At the r²SCAN+rVV10 with HSE06 band edges level, the rhombohedral Sr₂NBr(10-11)/tetragonal MgF₂(100) interface shows a valence band discontinuity ΔEv (positive if higher in Sr₂NBr) of 7.42 eV and a conduction band discontinuity ΔEc (positive if higher in Sr₂NBr) of 0.67 eV.